Simulation summary

At the mBEEF level, an Ag-on-Si substitution in SiC$_{2}$N$_{4}$ (Pn-3m, #224) (1 in 4) (remark: doubtful: it includes the strain energy of another functional's geometry) shows a substitution energy E$_{sub}$ of 7.33 eV. At the MACE-MPA-0 (machine-learned potential) level, Cr substituting for Mn (site 1 of 5) in Mn14FeCo (P4/mmm) (1 in 28) shows a substitution energy E$_{sub}$ of 0.38 eV. At the DFT-HSE06 level, a Pb-on-Sc substitution (site 1 of 2) in YSc$_{4}$AlN$_{6}$ (Pmmm, #47) (1 in 8) (remark: doubtful: it includes the strain energy of another functional's geometry) shows a substitution energy E$_{sub}$ of 7.34 eV. At the AM05 level, a Fe-on-Ru substitution in Ca$_{2}$RuNiGe$_{2}$ (P-4m2, #115) (1 in 4) (remark: doubtful: it includes the strain energy of another functional's geometry) shows a substitution energy E$_{sub}$ of 0.45 eV.